Q: What does r2SCAN give for vacancy-mediated migration of osmium in ruthenium aluminide (Pm3̄m, #221) (on Al's site, paired with a vacancy of Al)?
A: The Bader atomic charge of osmium in the transition-state configuration is -2.22 e, the local magnetic moment on Os in the transition state is 0.14 μB, the saddle-point relaxation volume is 4.0 Å³, the d_min(Os-Al) at the TS is 2.36 Å and the d_min(Os-Ru) at the TS is 2.62 Å.